Computed values

## amorphous InZnO_x (In/Zn = 1/2), O atom (bonded to 2 In and 2 Zn; 3.15 Å from the defect) at interstitial H (charge -1; as a hydroxyl; nearest metals Zn at 2.3 Å, In at 2.4 Å, Zn at 2.5 Å, Zn at 2.6 Å and In at 3.1 Å)
DFT (r2SCAN) results
remark: such values missed their lab check; a learned potential made the glass; it may ionize in a larger cell; metals trap two of the electrons, and in HSE06 such forms are almost never as stable as charge +1; includes a lasting rearrangement of the glass; the sign means little, as η is near 1
quadrupole coupling C_Q of ¹⁷O: 2.28 MHz
field-gradient asymmetry η: 0.98

## amorphous InGaO_x (In/Ga = 1/5), O atom (bonded to 3 Ga at 1.81 to 1.91 Å), defect-free, melt-quenched sample 6
r2SCAN with semicore states results
remark: such values missed their lab check; a learned potential made the glass
quadrupole coupling C_Q of ¹⁷O: 4.95 MHz

## amorphous In-Ga oxide (In:Ga = 2:1), O atom (bonded to 3 In and 1 Ga; 3.17 Å from the defect) at interstitial H (charge +1; as a hydroxyl; nearest metals In at 2.6 Å, Ga at 2.6 Å, In at 2.7 Å, In at 2.8 Å and In at 3.5 Å)
DFT (r2SCAN) results
remark: such values missed their lab check; a learned potential made the glass; the sign means little, as η is near 1
quadrupole coupling C_Q of ¹⁷O: 2.06 MHz
field-gradient asymmetry η: 0.97

## amorphous Ga-Zn oxide (Ga:Zn = 1:1), O atom (bonded to 2 Ga and 1 Zn; 3.06 Å from the defect) at an O vacancy (charge +2; the missing O was bonded to 2 Ga and 1 Zn; nearest metals Ga at 2.0 Å, Ga at 2.1 Å, Zn at 2.5 Å, Ga at 3.3 Å and Ga at 3.4 Å)
DFT (r2SCAN) results
remark: such values missed their lab check; a learned potential made the glass
quadrupole coupling C_Q of ¹⁷O: 5.81 MHz
field-gradient asymmetry η: 0.28

## amorphous In-Ga-Zn-O (In:Ga:Zn = 2:3:1), O atom (bonded to 2 In and 1 Ga; 2.79 Å from the defect) at an O vacancy with one H 2.6 Å away (charge -1; as H on metal; the missing O was bonded to 3 In; the metals nearest to the vacant site are In at 1.5 Å, In at 2.0 Å, In at 2.3 Å, Ga at 3.1 Å and Zn at 3.2 Å)
LAK on r2SCAN geometries results
remark: such values missed their lab check; a learned potential made the glass; metals trap two of the electrons, and in HSE06 such forms are almost never as stable as charge +1
quadrupole coupling C_Q of ¹⁷O: 4.04 MHz

## amorphous InGaO_x (In/Ga = 1/1), O atom (bonded to 1 In and 2 Ga; 2.82 Å from the defect) at interstitial H (charge +1; as a hydroxyl; nearest metals Ga at 2.3 Å, Ga at 2.4 Å, Ga at 2.7 Å, Ga at 2.8 Å and In at 2.9 Å)
DFT (r2SCAN) results
remark: such values missed their lab check; a learned potential made the glass
quadrupole coupling C_Q of ¹⁷O: 3.98 MHz
field-gradient asymmetry η: 0.43

## amorphous GaZnO_x (Ga/Zn = 1/5), O atom (bonded to 4 Zn; 3.19 Å from the defect) at an O vacancy holding one H (charge +1; as H on metal; the missing O was bonded to 4 Zn; nearest metals Zn at 1.6 Å, Zn at 2.0 Å, Zn at 2.1 Å, Zn at 2.9 Å and Zn at 3.5 Å)
HSE06 on r2SCAN geometries results
remark: such values missed their lab check; a learned potential made the glass
quadrupole coupling C_Q of ¹⁷O: -1.91 MHz

## amorphous Ga2O3, O atom (bonded to 3 Ga; 2.53 Å from the defect) at an O vacancy holding one H (charge -1; as H on metal; the missing O was bonded to 3 Ga; nearest metals Ga at 1.6 Å, Ga at 1.9 Å, Ga at 2.1 Å, Ga at 3.2 Å and Ga at 3.4 Å)
LAK on r2SCAN geometries results
remark: such values missed their lab check; a learned potential made the glass; metals trap two of the electrons
quadrupole coupling C_Q of ¹⁷O: 6.36 MHz

## amorphous InZnO_x (In/Zn = 5/1), O atom (bonded to 4 In at 2.10 to 2.29 Å), defect-free, melt-quenched sample 4
LAK on r2SCAN geometries results
remark: such values missed their lab check; a learned potential made the glass
quadrupole coupling C_Q of ¹⁷O: 3.07 MHz

## amorphous InZnO_x (In/Zn = 2/1), O atom (bonded to 4 Zn; 3.18 Å from the defect) at an O vacancy (charge 0; the missing O was bonded to 3 In and 1 Zn; nearest metals Zn at 1.8 Å, In at 1.8 Å, In at 2.5 Å, In at 2.7 Å and Zn at 3.8 Å)
HSE06 on r2SCAN geometries results
remark: such values missed their lab check; a learned potential made the glass
quadrupole coupling C_Q of ¹⁷O: 1.16 MHz

## amorphous Ga-Zn oxide (Ga:Zn = 2:1), O atom (bonded to 3 Ga; 2.57 Å from the defect) at interstitial H (charge -1; as H on metal; nearest metals Ga at 1.5 Å, Ga at 2.5 Å, Ga at 2.8 Å, Ga at 3.0 Å and Ga at 3.1 Å)
LAK on r2SCAN geometries results
remark: such values missed their lab check; a learned potential made the glass; usually not the lowest form at this charge
quadrupole coupling C_Q of ¹⁷O: 5.30 MHz

## amorphous In-Ga-Zn-O (In:Ga:Zn = 2:1:3), O atom (bonded to 1 In, 1 Ga and 2 Zn; 2.97 Å from the defect) at an O vacancy holding one H (charge +1; as H on metal; the missing O was bonded to 2 In and 2 Zn; nearest metals Zn at 2.0 Å, In at 2.1 Å, In at 2.4 Å, Zn at 2.5 Å and Zn at 3.5 Å)
DFT (r2SCAN) results
remark: such values missed their lab check; a learned potential made the glass; the sign means little, as η is near 1
quadrupole coupling C_Q of ¹⁷O: -2.65 MHz
field-gradient asymmetry η: 0.91

## amorphous In-Ga-Zn oxide (In:Ga:Zn = 3:2:1), O atom (bonded to 2 In and 2 Ga; 2.72 Å from the defect) at an O vacancy (charge 0; the missing O was bonded to 1 In, 1 Ga and 2 Zn; nearest metals In at 1.7 Å, Zn at 1.9 Å, Zn at 2.2 Å, Ga at 2.6 Å and In at 3.6 Å)
LAK on r2SCAN geometries results
remark: such values missed their lab check; a learned potential made the glass; includes a lasting rearrangement of the glass; the sign means little, as η is near 1
quadrupole coupling C_Q of ¹⁷O: -3.93 MHz

## amorphous In-Ga-Zn-O (In:Ga:Zn = 10:1:1), O atom (bonded to 3 In at 2.11 to 2.17 Å), defect-free, melt-quenched sample 7
LAK on r2SCAN geometries results
remark: such values missed their lab check; a learned potential made the glass; the sign means little, as η is near 1
quadrupole coupling C_Q of ¹⁷O: -1.85 MHz

## amorphous InZnO_x (In/Zn = 1/5), O atom (bonded to 4 Zn; 2.69 Å from the defect) at interstitial H (charge +1; as a hydroxyl; nearest metals Zn at 2.4 Å, Zn at 2.5 Å, Zn at 2.5 Å, Zn at 2.6 Å and Zn at 2.6 Å)
HSE06 on r2SCAN geometries results
remark: such values missed their lab check; a learned potential made the glass; includes a lasting rearrangement of the glass
quadrupole coupling C_Q of ¹⁷O: -1.56 MHz

## amorphous In2O3, O atom (bonded to 4 In; 2.50 Å from the defect) at interstitial H (charge +1; as a hydroxyl; nearest metals In at 2.4 Å, In at 2.7 Å, In at 2.7 Å, In at 2.8 Å and In at 2.8 Å)
DFT (r2SCAN) results
remark: such values missed their lab check; a learned potential made the glass
quadrupole coupling C_Q of ¹⁷O: -3.05 MHz
field-gradient asymmetry η: 0.55

## amorphous GaZnO_x (Ga/Zn = 5/1), O atom (bonded to 2 Ga and 1 Zn; 3.22 Å from the defect) at an O vacancy with one H 3.9 Å away (charge +1; as H on metal; the missing O was bonded to 3 Ga; the metals nearest to the vacant site are Ga at 1.8 Å, Ga at 2.1 Å, Ga at 2.4 Å, Ga at 2.9 Å and Ga at 3.2 Å)
DFT (r2SCAN) results
remark: such values missed their lab check; a learned potential made the glass
quadrupole coupling C_Q of ¹⁷O: 2.81 MHz
field-gradient asymmetry η: 0.53

## amorphous In-Ga-Zn-O (In:Ga:Zn = 5:1:3), O atom (bonded to 1 In, 1 Ga and 1 Zn; 3.61 Å from the defect) at interstitial H (charge +1; as a hydroxyl; nearest metals In at 2.5 Å, In at 2.6 Å, Zn at 2.6 Å, In at 2.7 Å and Zn at 2.7 Å)
LAK on r2SCAN geometries results
remark: such values missed their lab check; a learned potential made the glass
quadrupole coupling C_Q of ¹⁷O: 5.08 MHz

## amorphous In-Ga-Zn-O (In:Ga:Zn = 1:1:4), O atom (bonded to 1 In and 3 Zn; to 1 In and 2 Zn without the defect; 3.99 Å from the defect) at interstitial H (charge +1; as a hydroxyl; nearest metals Zn at 2.4 Å, Zn at 2.5 Å, Zn at 2.5 Å, Zn at 2.7 Å and In at 3.2 Å)
DFT (r2SCAN) results
remark: such values missed their lab check; a learned potential made the glass
quadrupole coupling C_Q of ¹⁷O: 1.55 MHz
field-gradient asymmetry η: 0.56

## amorphous In-Ga-Zn-O (In:Ga:Zn = 1:4:1), O atom (bonded to 3 In and 1 Ga; 2.66 Å from the defect) at interstitial H (charge -1; as H on metal; nearest metals Ga at 1.6 Å, Ga at 1.6 Å, Ga at 2.5 Å, Ga at 3.1 Å and Ga at 3.3 Å)
LAK on r2SCAN geometries results
remark: such values missed their lab check; a learned potential made the glass; usually not the lowest form at this charge; includes a lasting rearrangement of the glass
quadrupole coupling C_Q of ¹⁷O: 1.97 MHz

## amorphous Ga-Zn oxide (Ga:Zn = 1:2), O atom (bonded to 1 Ga and 3 Zn at 1.87 to 2.18 Å) (the lower in coupling of 2 such), defect-free, quenched sample 4
LAK on r2SCAN geometries results
remark: such values missed their lab check; a learned potential made the glass
quadrupole coupling C_Q of ¹⁷O: -2.37 MHz

## amorphous In-Ga-Zn-O (In:Ga:Zn = 1:3:6), O atom (bonded to 1 In, 1 Ga and 2 Zn; 2.75 Å from the defect) at an O vacancy holding one H (charge -1; as H on metal; the missing O was bonded to 1 In, 1 Ga and 2 Zn; nearest metals Zn at 1.5 Å, Ga at 1.7 Å, Zn at 2.0 Å, In at 2.6 Å and Ga at 3.5 Å)
LAK on r2SCAN geometries results
remark: such values missed their lab check; a learned potential made the glass; metals trap two of the electrons, and in HSE06 such forms are almost never as stable as charge +1
quadrupole coupling C_Q of ¹⁷O: -2.15 MHz

## amorphous InGaZnO4 (cooled at 3 K/ps), O atom (bonded to 3 In and 1 Ga; 2.53 Å from the defect) at an O vacancy with one H 2.4 Å away (charge -1; as H on metal; the missing O was bonded to 2 Ga and 1 Zn; the metals nearest to the vacant site are Zn at 1.4 Å, Ga at 1.4 Å, Ga at 2.0 Å, Zn at 3.4 Å and Zn at 3.7 Å)
HSE06 on r2SCAN geometries results
remark: such values missed their lab check; a learned potential made the glass; it may ionize in a larger cell; metals trap two of the electrons, and in HSE06 such forms are almost never as stable as charge +1
quadrupole coupling C_Q of ¹⁷O: -1.63 MHz

## amorphous In-Ga-Zn-O (In:Ga:Zn = 1:3:2), O atom (bonded to 1 In, 2 Ga and 1 Zn; 2.69 Å from the defect) at an O vacancy holding two H (charge +2; as one H on metal and a hydroxyl; the missing O was bonded to 1 Ga and 3 Zn; nearest metals Zn at 1.8 Å, Zn at 1.9 Å, Ga at 2.2 Å, Zn at 2.9 Å and Ga at 3.3 Å)
LAK on r2SCAN geometries results
remark: such values missed their lab check; a learned potential made the glass; the sign means little, as η is near 1
quadrupole coupling C_Q of ¹⁷O: -2.40 MHz